| Crystal | Space group | Method | Atomic volume [Å³/atom] |
|---|---|---|---|
| Ta2VC3 | C2/c | DFT-PBEsol | 10.3 |
| HfZr₃N₄ | Imm2 | PET-OMat-S (machine-learned potential) | 12.0 |